DFT results

We ran r2SCAN meta-GGA on Zn impurity at the Σ9 (221)[1-10] symmetric tilt grain boundary in face-centered cubic Rh (one solute atom per 0.87 nm²) (remark: not checked against measurements; the host has moments that may be an artifact) and found that its solute segregation energy at the as-cleaved fracture surface, no redistribution to more stable sites, relative to a substitutional site in bulk Rh (negative means attraction to the surface) is -0.52 eV.
When niobium at the coincidence-lattice interface of rhodium (111) with the tantalum-terminated (0001) face of WC-type TaN (one solute atom per 1.00 nm², matched at 16:13 surface cells, rotated by 13.9°, TaN strained by 1.5% and 1.5%) is calculated with r2SCAN meta-GGA (remark: not checked against measurements; an idealized interface, with no sites tried inside the TaN; the host has moments that may be an artifact; the conductor would break within itself first), the free-surface segregation energy in rhodium, solute on the Rh fracture surface, referenced to a bulk substitutional site (negative if bound) is -0.31 eV.